Computed values

| formula | space group | case | theory | remark | transition level above valence band (-1/-2) [eV] | transition level below conduction band (-1/-2) [eV] |
|---|---|---|---|---|---|---|
| wurtzite AlN | P63mc | C on N's site next to a vacancy of Al, net spin 1 μB at charge -1 and 0 μB at charge -2 | HSE06 | one charge is never the lowest (negative U) | 2.39 | 3.21 |